Calculated properties

Y2PdInSn4 [P4/mmm] was studied in GGA-PBE (remark: doubtful: it includes the strain energy of another functional's geometry), where its E$_{form}$ equals -0.52 eV/atom.